Simulation summary

With transition-state theory on HSE06-D3(BJ)//r2SCAN+rVV10 (no better than guessing on published processes), we obtain for the initial uptake of methylsilane with no inhibitor on bare Si(100), with buckled dimers (p(2×2)) versus dried amorphous SiO2, with strained, exposed Si and 1.4 free OH per nm² (precursor at 10 Pa) (remark: r2SCAN+rVV10 missed its lab check on sticking probabilities; first steps on ideal surfaces, not a film's selectivity; one patch of a glass that a learned potential made; the slab has a lower form; this approach missed its lab check on selectivity; uptake on bare Si may be too low) a log10 of the uptake rate on bare Si over that on dried SiO2 (400 °C) of 3.2.